Simulation summary

crystal, space group, functional, result
SrCuF4, No. 140, HSE06, computed minimum direct energy gap 5.61 eV; ρ_calc 4.38 g cm⁻³; formation energy ΔEcp relative to the most competing phases -12 meV atom⁻¹
MnPdO4, No. 14, HSE06, computed minimum direct energy gap 1.52 eV
K2BrCl, No. 166, HSE06, computed minimum direct energy gap 5.77 eV
Li2VO3, No. 12, HSE06, computed minimum direct energy gap 3.07 eV